Simulation summary

RPBE ΔSCF on r²SCAN+rVV10 geometries predicts that a surface Ru atom (bonded to H and 9 Ru; 1.2 Å below the adsorbate-free surface's top heavy atom; one of 3 alike) beside intact adsorbed Hf(NEt2)4 on Ru(0001), with a quarter layer of O in hcp hollows (2×2) (coverage 0.57 per nm²) (remark: its lab check passed, but had no case like this) has a binding energy of the Ru 3d5/2 photoemission line (zero at the Fermi level, calibrated using one measured line) of 279.60 eV and a ΔBE(Ru 3d5/2) vs. the substrate peak of -0.40 eV.